Relaxed structures from a DFT study of these cases:
- TiBr4 adsorbed on a full inhibitor layer of butanethiol (bound by BuSH → C4H9S* + ½ H2; 5.6 per nm²) on bare TiN(100)
- the reaction [C4H9S]* + TiBr4 → Br* + [C4H9S]TiBr3 at a full inhibitor layer of butanethiol (bound by BuSH → C4H9S* + ½ H2; 5.6 per nm²) on bare TiN(100)
- TiBr4 adsorbed on a full inhibitor layer of butanethiol (bound by BuSH → C4H9S* + ½ H2; 5.6 per nm²), less one molecule per cell, on bare TiN(100)
- the reaction TiBr4 → TiBr3* + Br* at a full inhibitor layer of butanethiol (bound by BuSH → C4H9S* + ½ H2; 5.6 per nm²), less one molecule per cell, on bare TiN(100)
- the reaction [C4H9S]* + TiBr4 → Br* + [C4H9S]TiBr3 at a full inhibitor layer of butanethiol (bound by BuSH → C4H9S* + ½ H2; 5.6 per nm²), less one molecule per cell, on bare TiN(100)

They can include metastable forms and reference structures, such as a clean host or a free molecule. Learned potentials proposed many of the starting structures, and made any amorphous part.

A slab (Br4C36H81N80S9Ti81), relaxed in r2SCAN+rVV10 with the first 80 atoms held:
291
Lattice="13.3585 0 0 0 13.3585 0 0 0 32.5" pbc="T T F"
N 0 0 6
N 6.679 0 6
Ti 4.676 0.668 6
Ti 11.355 0.668 6
N 2.672 1.336 6
N 9.351 1.336 6
Ti 0.668 2.004 6
Ti 7.347 2.004 6
N 5.343 2.672 6
N 12.023 2.672 6
Ti 3.34 3.34 6
Ti 10.019 3.34 6
N 1.336 4.008 6
N 8.015 4.008 6
Ti 6.011 4.676 6
Ti 12.691 4.676 6
N 4.008 5.343 6
N 10.687 5.343 6
Ti 2.004 6.011 6
Ti 8.683 6.011 6
N 0 6.679 6
N 6.679 6.679 6
Ti 4.676 7.347 6
Ti 11.355 7.347 6
N 2.672 8.015 6
N 9.351 8.015 6
Ti 0.668 8.683 6
Ti 7.347 8.683 6
N 5.343 9.351 6
N 12.023 9.351 6
Ti 3.34 10.019 6
Ti 10.019 10.019 6
N 1.336 10.687 6
N 8.015 10.687 6
Ti 6.011 11.355 6
Ti 12.691 11.355 6
N 4.008 12.023 6
N 10.687 12.023 6
Ti 2.004 12.691 6
Ti 8.683 12.691 6
Ti 0 0 8.112
Ti 6.679 0 8.112
N 4.676 0.668 8.112
N 11.355 0.668 8.112
Ti 2.672 1.336 8.112
Ti 9.351 1.336 8.112
N 0.668 2.004 8.112
N 7.347 2.004 8.112
Ti 5.343 2.672 8.112
Ti 12.023 2.672 8.112
N 3.34 3.34 8.112
N 10.019 3.34 8.112
Ti 1.336 4.008 8.112
Ti 8.015 4.008 8.112
N 6.011 4.676 8.112
N 12.691 4.676 8.112
Ti 4.008 5.343 8.112
Ti 10.687 5.343 8.112
N 2.004 6.011 8.112
N 8.683 6.011 8.112
Ti 0 6.679 8.112
Ti 6.679 6.679 8.112
N 4.676 7.347 8.112
N 11.355 7.347 8.112
Ti 2.672 8.015 8.112
Ti 9.351 8.015 8.112
N 0.668 8.683 8.112
N 7.347 8.683 8.112
Ti 5.343 9.351 8.112
Ti 12.023 9.351 8.112
N 3.34 10.019 8.112
N 10.019 10.019 8.112
Ti 1.336 10.687 8.112
Ti 8.015 10.687 8.112
N 6.011 11.355 8.112
N 12.691 11.355 8.112
Ti 4.008 12.023 8.112
Ti 10.687 12.023 8.112
N 2.004 12.691 8.112
N 8.683 12.691 8.112
Ti 4.686 0.686 10.218
N 2.664 1.332 10.244
Ti 0.64 1.993 10.226
Ti 7.342 2.026 10.243
N 12.01 2.673 10.248
Ti 3.353 3.346 10.22
Ti 10.005 3.309 10.243
N 1.329 4.007 10.24
Ti 5.987 4.649 10.234
Ti 12.674 4.675 10.222
N 10.675 5.341 10.236
Ti 1.989 6.03 10.217
Ti 8.669 6.022 10.211
Ti 4.7 7.36 10.233
Ti 11.354 7.365 10.214
Ti 0.689 8.705 10.223
Ti 7.343 8.681 10.226
Ti 3.33 10 10.227
Ti 10.034 10.023 10.221
Ti 6.029 11.32 10.215
Ti 1.991 12.664 10.223
N 6.69 13.355 10.249
N 13.357 13.355 10.248
Ti 11.354 0.674 10.254
N 9.344 1.33 10.267
N 5.338 2.665 10.255
N 8.005 4.015 10.28
N 3.996 5.353 10.264
N 6.674 6.666 10.269
N 13.348 6.688 10.262
N 2.683 8.004 10.278
N 9.348 8.021 10.253
N 5.345 9.349 10.253
N 12.038 9.352 10.277
N 1.345 10.689 10.252
N 8.032 10.684 10.286
Ti 12.714 11.349 10.258
N 4.017 12.017 10.254
N 10.704 12.025 10.259
Ti 8.708 12.694 10.264
Ti 2.669 1.342 12.242
Ti 1.3 4.013 12.226
Ti 10.679 5.344 12.227
N 8.727 6.047 12.231
N 0.736 8.708 12.234
N 10.086 10.034 12.236
Ti 6.699 13.354 12.245
Ti 0.022 0.005 12.327
N 4.671 0.629 12.291
N 11.358 0.671 12.341
N 0.673 2.023 12.314
N 3.296 3.346 12.34
N 9.99 3.359 12.339
N 5.927 4.643 12.284
N 1.913 5.991 12.256
N 11.287 7.327 12.269
N 4.735 7.381 12.281
N 7.302 8.648 12.269
N 3.351 10.003 12.276
N 6.055 11.372 12.264
Ti 4.016 12.005 12.26
N 2.03 12.704 12.297
Ti 9.345 1.342 12.397
N 7.336 2.013 12.36
Ti 12.007 2.679 12.368
Ti 7.974 4.031 12.384
N 12.678 4.702 12.357
Ti 3.992 5.333 12.371
Ti 6.688 6.67 12.378
Ti 13.336 6.689 12.375
Ti 2.698 7.978 12.379
Ti 9.356 8.018 12.395
Ti 12.061 9.322 12.38
Ti 8.04 10.643 12.385
N 12.741 11.334 12.358
Ti 10.705 12.034 12.356
N 8.682 12.674 12.383
Ti 5.306 2.641 12.481
Ti 5.36 9.375 12.473
Ti 1.361 10.688 12.572
S 7.642 5.533 14.511
S 3.573 6.545 14.499
S 13.038 8.025 14.498
S 9.127 9.222 14.516
H 3.645 0.366 14.593
H 2.675 1.879 14.68
H 11.12 5.1 14.707
S 5.463 10.333 14.687
S 5.043 2.322 14.812
H 9.783 3.932 14.812
S 1.993 10.835 14.831
Br 0.259 0.301 14.945
H 7.121 0.414 14.865
S 11.966 2.919 14.885
S 9.281 1.411 14.989
H 1.382 5.646 14.983
Br 10.861 11.862 14.958
C 3.545 1.337 15.097
C 10.738 4.215 15.245
H 10.904 7.256 15.325
H 5.514 4.892 15.433
C 2.338 5.681 15.521
C 7.931 0.353 15.606
H 7.197 8.286 15.598
H 8.297 12.683 15.649
H 2.693 4.657 15.666
H 3.721 9.048 15.7
C 6.535 4.906 15.812
C 11.908 7.346 15.752
C 8.212 8.524 15.917
H 13.173 10.723 15.863
H 6.831 3.87 15.988
H 12.277 6.347 15.984
C 4.708 9.366 16.035
Ti 11.389 0.791 16.062
H 8.698 7.579 16.17
H 5.301 8.462 16.194
C 0.834 10.59 16.222
H 0.956 9.536 16.476
C 3.307 1.104 16.584
H 2.515 0.357 16.686
C 10.572 4.572 16.715
H 10.159 5.584 16.738
H 1.817 7.413 16.667
H 6.757 1.702 16.793
H 11.506 9.2 16.761
H 7.676 10.395 16.808
C 7.409 0.838 16.95
H 1.976 2.733 16.923
C 2.182 6.396 16.855
H 4.212 0.664 17.013
H 6.186 6.687 16.968
C 11.904 8.209 17.008
H 8.658 3.66 17.065
C 6.608 5.688 17.111
C 8.238 9.498 17.088
H 4.075 11.114 17.098
H 5.813 12.762 17.063
H 3.676 3.132 17.171
H 11.552 4.618 17.201
C 2.918 2.361 17.343
H 3.172 6.507 17.313
H 12.936 8.362 17.332
H 9.267 9.832 17.264
C 4.596 10.175 17.314
H 0.81 12.487 17.26
H 0.251 5.609 17.4
H 7.652 5.829 17.412
C 1.099 11.451 17.449
C 9.645 3.689 17.536
H 8.24 1.165 17.575
H 10 2.656 17.552
H 5.589 10.452 17.676
H 2.165 11.464 17.689
C 6.658 13.095 17.674
C 1.255 5.68 17.829
H 7.324 12.233 17.769
Br 12.723 1.871 17.877
H 4.808 4.839 17.925
H 10.09 7.426 17.864
H 1.591 4.648 17.963
Br 10.347 12.943 17.961
H 2.822 9.213 18.05
C 5.854 4.968 18.226
C 11.124 7.609 18.172
H 6.645 8.57 18.212
H 6.263 3.956 18.339
H 12.621 10.8 18.348
H 11.543 6.631 18.427
C 7.674 8.901 18.377
C 3.846 9.398 18.392
H 4.302 8.408 18.509
H 8.236 7.998 18.636
C 0.306 10.935 18.647
C 2.749 2.116 18.835
H 0.68 9.942 18.927
H 5.639 1.114 18.998
H 2.039 1.307 19.019
C 9.549 4.186 18.972
H 9.265 5.242 19.007
C 6.199 0.177 19.055
H 0.865 7.417 19.074
C 1.198 6.38 19.18
H 10.775 9.505 19.167
H 3.698 1.843 19.301
H 2.371 3.004 19.348
C 11.137 8.502 19.404
H 7.075 10.741 19.369
H 8.809 3.622 19.543
H 10.513 4.085 19.477
H 5.477 6.7 19.48
C 7.718 9.877 19.546
H 5.556 12.791 19.531
C 5.919 5.703 19.557
H 2.187 6.401 19.647
H 3.426 11.127 19.628
H 13.282 12.841 19.59
H 7.06 0.348 19.706
C 3.828 10.116 19.733
H 8.728 10.255 19.709
H 12.147 8.606 19.804
C 0.362 11.874 19.843
H 6.953 5.828 19.886
H 0.514 5.877 19.865
H 4.836 10.204 20.143
H 10.504 8.094 20.195
H 1.391 12.045 20.169
H 5.383 5.16 20.338
H 7.384 9.4 20.471
H 3.212 9.589 20.464
H 13.166 11.466 20.69

A slab (BrC32H72N80S8Ti80), relaxed in r2SCAN+rVV10 with the first 80 atoms held:
273
Lattice="13.3585 0 0 0 13.3585 0 0 0 32.5" pbc="T T F"
N 0 0 6
N 6.679 0 6
Ti 4.676 0.668 6
Ti 11.355 0.668 6
N 2.672 1.336 6
N 9.351 1.336 6
Ti 0.668 2.004 6
Ti 7.347 2.004 6
N 5.343 2.672 6
N 12.023 2.672 6
Ti 3.34 3.34 6
Ti 10.019 3.34 6
N 1.336 4.008 6
N 8.015 4.008 6
Ti 6.011 4.676 6
Ti 12.691 4.676 6
N 4.008 5.343 6
N 10.687 5.343 6
Ti 2.004 6.011 6
Ti 8.683 6.011 6
N 0 6.679 6
N 6.679 6.679 6
Ti 4.676 7.347 6
Ti 11.355 7.347 6
N 2.672 8.015 6
N 9.351 8.015 6
Ti 0.668 8.683 6
Ti 7.347 8.683 6
N 5.343 9.351 6
N 12.023 9.351 6
Ti 3.34 10.019 6
Ti 10.019 10.019 6
N 1.336 10.687 6
N 8.015 10.687 6
Ti 6.011 11.355 6
Ti 12.691 11.355 6
N 4.008 12.023 6
N 10.687 12.023 6
Ti 2.004 12.691 6
Ti 8.683 12.691 6
Ti 0 0 8.112
Ti 6.679 0 8.112
N 4.676 0.668 8.112
N 11.355 0.668 8.112
Ti 2.672 1.336 8.112
Ti 9.351 1.336 8.112
N 0.668 2.004 8.112
N 7.347 2.004 8.112
Ti 5.343 2.672 8.112
Ti 12.023 2.672 8.112
N 3.34 3.34 8.112
N 10.019 3.34 8.112
Ti 1.336 4.008 8.112
Ti 8.015 4.008 8.112
N 6.011 4.676 8.112
N 12.691 4.676 8.112
Ti 4.008 5.343 8.112
Ti 10.687 5.343 8.112
N 2.004 6.011 8.112
N 8.683 6.011 8.112
Ti 0 6.679 8.112
Ti 6.679 6.679 8.112
N 4.676 7.347 8.112
N 11.355 7.347 8.112
Ti 2.672 8.015 8.112
Ti 9.351 8.015 8.112
N 0.668 8.683 8.112
N 7.347 8.683 8.112
Ti 5.343 9.351 8.112
Ti 12.023 9.351 8.112
N 3.34 10.019 8.112
N 10.019 10.019 8.112
Ti 1.336 10.687 8.112
Ti 8.015 10.687 8.112
N 6.011 11.355 8.112
N 12.691 11.355 8.112
Ti 4.008 12.023 8.112
Ti 10.687 12.023 8.112
N 2.004 12.691 8.112
N 8.683 12.691 8.112
Ti 4.687 0.644 10.224
Ti 11.376 0.666 10.219
N 2.668 1.339 10.248
N 9.355 1.338 10.247
Ti 0.626 2.001 10.24
Ti 7.342 2.031 10.222
Ti 10.055 3.335 10.239
Ti 3.367 3.363 10.242
N 1.34 3.995 10.249
Ti 5.994 4.665 10.235
Ti 12.698 4.683 10.231
N 10.686 5.345 10.242
Ti 1.987 6.005 10.221
Ti 8.669 6.023 10.215
Ti 4.685 7.317 10.246
Ti 11.358 7.343 10.218
N 2.675 8.006 10.249
Ti 0.67 8.679 10.222
Ti 7.334 8.68 10.239
N 12.022 9.353 10.245
Ti 3.337 10.015 10.215
Ti 10.015 10.033 10.216
Ti 6.032 11.353 10.23
Ti 12.676 11.37 10.225
Ti 2.006 12.667 10.21
Ti 8.682 12.681 10.231
N 6.687 0.007 10.268
N 5.342 2.659 10.272
N 12.025 2.675 10.258
N 8.023 4.016 10.269
N 4 5.342 10.259
N 6.676 6.669 10.278
N 13.353 6.683 10.252
N 9.347 8.026 10.265
N 5.337 9.344 10.268
N 1.326 10.682 10.254
N 8.018 10.678 10.275
N 4.017 12.007 10.266
N 10.684 12.033 10.259
N 0.012 13.352 10.279
Ti 2.676 1.329 12.226
Ti 9.365 1.344 12.244
Ti 10.701 5.349 12.236
N 8.738 6.059 12.241
Ti 12.03 9.349 12.246
N 3.267 9.984 12.249
N 10.071 10.056 12.239
N 2.06 12.708 12.24
N 4.62 0.612 12.265
N 11.372 0.666 12.267
N 7.417 2.044 12.262
Ti 1.325 4.009 12.251
N 5.964 4.629 12.286
N 12.697 4.692 12.333
N 1.967 5.998 12.278
N 11.328 7.353 12.32
Ti 2.657 7.998 12.255
N 7.277 8.647 12.293
N 0.682 8.704 12.323
N 12.639 11.336 12.281
N 6.076 11.388 12.284
N 8.66 12.699 12.317
Ti 6.675 0.019 12.376
N 0.684 1.99 12.384
Ti 5.365 2.643 12.38
N 3.338 3.318 12.399
N 10.026 3.349 12.369
Ti 8.032 4.032 12.391
Ti 6.684 6.641 12.37
N 4.686 7.355 12.371
Ti 9.338 8.034 12.392
Ti 5.346 9.347 12.384
Ti 1.336 10.704 12.387
Ti 8.044 10.667 12.377
Ti 4.025 11.969 12.353
Ti 0.017 13.311 12.366
Ti 12.041 2.647 12.52
Ti 3.999 5.332 12.476
Ti 13.346 6.695 12.479
Ti 10.682 12.054 12.453
S 6.211 1.407 14.504
S 7.792 5.318 14.54
S 8.989 9.322 14.517
S 4.888 10.544 14.526
S 1.095 11.899 14.544
H 1.65 4.626 14.793
S 3.762 5.802 14.792
S 13.314 7.201 14.786
H 2.764 9.438 14.823
S 12.119 2.501 14.866
Br 10.445 12.525 14.887
H 4.227 0.119 15
H 11.063 6.334 14.969
H 10.175 3.902 15.105
H 12.457 10.689 15.119
H 9.735 2.193 15.15
H 6.84 8.429 15.154
H 2.967 3.619 15.439
H 5.874 4.145 15.396
C 3.683 9.514 15.423
C 10.459 2.932 15.516
C 2.536 4.625 15.452
H 4.111 8.51 15.49
C 4.886 0.77 15.585
C 11.929 6.384 15.646
C 0.035 10.909 15.642
C 7.781 8.629 15.68
C 6.82 4.478 15.831
H 0.543 9.957 15.811
H 4.3 1.632 15.92
H 12.221 5.36 15.898
H 8.175 7.667 16.014
H 7.384 3.587 16.118
H 6.135 12.596 16.42
H 7.063 10.477 16.511
H 11.225 8.188 16.551
H 5.991 6.254 16.686
H 2.762 10.95 16.735
H 12.635 12.582 16.748
C 5.462 0.022 16.782
H 0.393 3.695 16.82
H 1.545 5.97 16.78
C 3.356 10.033 16.816
C 2.088 5.021 16.852
C 11.565 7.199 16.878
C 7.555 9.563 16.86
C 10.42 2.98 17.036
C 6.561 5.382 17.021
C 13.101 11.614 16.956
H 9.624 6.312 17.12
H 1.701 8.68 17.118
H 6.963 1.492 17.217
H 9.525 3.549 17.324
H 8.521 9.869 17.278
H 4.285 10.305 17.327
H 11.263 10.561 17.274
H 4.638 12.869 17.296
H 9.535 1.049 17.351
H 11.277 3.557 17.403
H 7.51 5.755 17.423
H 11.282 1.057 17.464
C 1.208 3.96 17.502
H 2.968 5.211 17.475
H 12.47 7.366 17.475
H 5.76 8.569 17.509
H 0.681 11.821 17.482
H 1.791 3.041 17.643
C 2.618 8.98 17.639
C 10.386 1.627 17.73
H 4.909 4.184 17.687
C 10.496 6.547 17.743
H 3.236 8.075 17.687
C 6.193 0.932 17.76
C 12.182 10.773 17.835
C 6.715 8.891 17.941
H 12.655 9.804 18.031
H 5.488 1.676 18.147
C 5.793 4.663 18.124
H 10.865 5.589 18.122
H 7.22 7.975 18.264
H 6.409 3.852 18.526
H 7.559 12.803 18.545
H 9.71 8.397 18.56
H 0.029 5.32 18.708
C 0.642 4.424 18.837
C 6.833 0.174 18.913
H 4.732 6.402 18.865
C 10.089 7.434 18.912
H 5.932 10.694 18.855
C 2.293 9.459 19.047
H 1.665 10.353 19.023
H 11.341 12.413 18.96
C 6.465 9.786 19.144
C 11.837 11.459 19.147
C 10.282 1.785 19.241
C 5.372 5.602 19.247
H 0.018 3.656 19.298
H 9.408 2.386 19.507
H 1.441 4.673 19.541
H 9.31 6.967 19.52
H 6.083 12.989 19.493
H 7.355 0.849 19.594
H 11.162 2.292 19.645
H 10.944 7.636 19.563
H 1.763 8.694 19.618
H 3.206 9.712 19.592
H 7.408 10.096 19.604
H 10.188 0.825 19.749
H 6.242 6.073 19.711
H 12.735 11.663 19.736
H 11.168 10.848 19.758
H 5.871 9.275 19.905
H 4.821 5.075 20.028
